DFT results

w-AlN(0001) capacitor (Pt(111) electrodes, shorted, V = 0), tFE = 6 cation layers, Pt (FCC) strained to match the FE, single domain, abrupt metal/FE interfaces
functional: PBEsol with a finer k-mesh on r²SCAN+rVV10 geometries
remark: the same calculation in HSE06 missed its lab check; the film is so thin that its interfaces distort its middle; an electrode reconstructed
electron Schottky barrier height with polarization pointing away from the interface: 2.98 eV
Schottky barrier for electrons ΦBn (P toward the contact): 3.01 eV
p-type SBH (polarization away from the interface): 1.24 eV
hole injection barrier at the electrode to which the polarization points: 1.20 eV

ferroelectric Pca2_1 Hf0.5Zr0.5O2(001) film sandwiched between Pd(111) electrodes under short-circuit conditions, 8 cation planes in the ordered alloy film, lattice mismatch taken up by straining the fcc palladium, sharp-interface monodomain model, polarization relative to the cubic fluorite parent
functional: RPBE on r²SCAN+rVV10 geometries
remark: the same calculation in HSE06 missed its lab check; the electrode is strained by up to 5.4%
electron Schottky barrier height with polarization pointing away from the interface: 2.24 eV
Schottky barrier for electrons ΦBn (P toward the contact): 2.54 eV
p-type SBH (polarization away from the interface): 1.92 eV
hole injection barrier at the electrode to which the polarization points: 1.62 eV

ferroelectric Pca2_1 Hf0.5Zr0.5O2(111) film sandwiched between Ru(0001) electrodes under short-circuit conditions, cation-ordered monodomain film of 6 cation layers, hcp Ru strained to the film lattice, sharp interfaces, P relative to cubic fluorite, top interface with 1/2 excess O per terminal cation, P toward the bottom electrode
functional: PBEsol with a finer k-mesh on r²SCAN+rVV10 geometries
remark: the same calculation in HSE06 missed its lab check
electron Schottky barrier height with polarization pointing away from the interface: 1.98 eV
Schottky barrier for electrons ΦBn (P toward the contact): 1.76 eV
p-type SBH (polarization away from the interface): 2.03 eV
hole injection barrier at the electrode to which the polarization points: 2.25 eV

ferroelectric Pca2_1 Hf0.5Zr0.5O2(001) film sandwiched between W(110) electrodes under short-circuit conditions, 8 cation planes thick, ordered alloy, bcc W strained to fit the film, abrupt single-domain model, polarization counted from cubic fluorite, with Ta in place of all the outermost cations and 1/2 O added for each outermost cation at its top interface, polarized toward the top interface
functional: LDA on r²SCAN+rVV10 geometries
remark: the same calculation in HSE06 missed its lab check
electron Schottky barrier height with polarization pointing away from the interface: 1.26 eV
Schottky barrier for electrons ΦBn (P toward the contact): 0.98 eV
p-type SBH (polarization away from the interface): 2.73 eV
hole injection barrier at the electrode to which the polarization points: 3.01 eV

Pd(001)/P4mm-BaTiO3(001)/Pd(001) junction in short circuit, 17 cation planes thick, ending in BaO, fcc Pd strained to fit the film, abrupt single-domain model
functional: RPBE on r²SCAN+rVV10 geometries
remark: the same calculation in HSE06 missed its lab check
electron Schottky barrier height with polarization pointing away from the interface: 1.10 eV
Schottky barrier for electrons ΦBn (P toward the contact): 0.84 eV
p-type SBH (polarization away from the interface): 0.80 eV
hole injection barrier at the electrode to which the polarization points: 1.07 eV

MFM capacitor at V = 0 (film: Pca21 Hf0.5Zr0.5O2 (001), both electrodes: WN (0001) with N termination), ferroelectric: ordered alloy, 8 cation layers, single domain, electrodes: NiAs-type WN strained to the ferroelectric, interfaces: abrupt, polarization reference: cubic fluorite
functional: self-consistent HSE06 on r²SCAN+rVV10 geometries
remark: the same calculation in HSE06 missed its lab check; the electrode is strained by up to 7.2%; the relaxation didn't fully converge; an electrode reconstructed; a hybrid is unreliable in the metal
electron Schottky barrier height with polarization pointing away from the interface: 1.67 eV
Schottky barrier for electrons ΦBn (P toward the contact): 3.39 eV
p-type SBH (polarization away from the interface): 4.13 eV
hole injection barrier at the electrode to which the polarization points: 2.42 eV

MFM capacitor at V = 0 (film: Pca21 ZrO2 (111), both electrodes: WN (0001) with W termination), monodomain ferroelectric 6 cation layers thick, NiAs-phase WN strained to be commensurate with it, sharp interfaces, zero of polarization at cubic fluorite
functional: RPBE on r²SCAN+rVV10 geometries
remark: the same calculation in HSE06 missed its lab check
electron Schottky barrier height with polarization pointing away from the interface: 1.05 eV
Schottky barrier for electrons ΦBn (P toward the contact): 1.60 eV
p-type SBH (polarization away from the interface): 2.86 eV
hole injection barrier at the electrode to which the polarization points: 2.31 eV

ferroelectric Pca2_1 Hf0.5Zr0.5O2(001) film sandwiched between Mo(110) electrodes under short-circuit conditions, 8-cation-plane ordered alloy film, ε_biaxial = +1%, Mo (bcc) strained to match, abrupt contacts, single-domain state, P vs. cubic fluorite
functional: HSE06 band edges on the r²SCAN+rVV10 line-up
remark: this method missed its lab check
electron Schottky barrier height with polarization pointing away from the interface: 2.00 eV
Schottky barrier for electrons ΦBn (P toward the contact): 1.61 eV
p-type SBH (polarization away from the interface): 3.76 eV
hole injection barrier at the electrode to which the polarization points: 4.15 eV

short-circuited RhAl/PbTiO3/RhAl (001) heterostructure with Rh-terminated RhAl and with PbTiO3 in the tetragonal P4mm phase, 17 cation layers, TiO2-terminated, CsCl-type RhAl strained to match the film, abrupt interfaces, single domain
functional: PBEsol on r²SCAN+rVV10 geometries
remark: the same calculation in HSE06 missed its lab check; the electrode is strained by up to 7.8%; carriers spilled into the film in r2SCAN+rVV10, so barriers and fields reflect a pinned band edge, not the interface
electron Schottky barrier height with polarization pointing away from the interface: 0.65 eV
Schottky barrier for electrons ΦBn (P toward the contact): -0.31 eV
p-type SBH (polarization away from the interface): 1.01 eV
hole injection barrier at the electrode to which the polarization points: 1.96 eV

ferroelectric Pca2_1 HfO2(001) film sandwiched between Ta(110) electrodes under short-circuit conditions, monodomain film of 8 cation layers, body-centered cubic tantalum strained to match it, abrupt interfaces, cubic fluorite as the nonpolar reference
functional: r²SCAN+rVV10
remark: the same calculation in HSE06 missed its lab check
electron Schottky barrier height with polarization pointing away from the interface: 1.43 eV
Schottky barrier for electrons ΦBn (P toward the contact): 1.91 eV
p-type SBH (polarization away from the interface): 3.58 eV
hole injection barrier at the electrode to which the polarization points: 3.10 eV

(0001) slab of AlN in the wurtzite structure between the NiO2 faces of shorted LaNiO3(001) electrodes, 8 cation planes thick, cubic perovskite LaNiO3 strained to fit the film, single domain
functional: r²SCAN+rVV10
remark: the same calculation in HSE06 missed its lab check; an electrode reconstructed; an interface reacted; sensitive to spin
electron Schottky barrier height with polarization pointing away from the interface: 3.28 eV
Schottky barrier for electrons ΦBn (P toward the contact): 3.41 eV
p-type SBH (polarization away from the interface): 1.65 eV
hole injection barrier at the electrode to which the polarization points: 1.52 eV

w-Al0.67Sc0.33N(0001) capacitor (Au(111) electrodes, shorted, V = 0), thickness 8 cation planes, cation-ordered alloy (zigzag chains of the less abundant cation), fcc-Au strained in plane to the ferroelectric, atomically sharp interfaces, monodomain
functional: LDA on r²SCAN+rVV10 geometries
remark: the same calculation in HSE06 missed its lab check; an electrode reconstructed
electron Schottky barrier height with polarization pointing away from the interface: 1.75 eV
Schottky barrier for electrons ΦBn (P toward the contact): 1.11 eV
p-type SBH (polarization away from the interface): 0.78 eV
hole injection barrier at the electrode to which the polarization points: 1.42 eV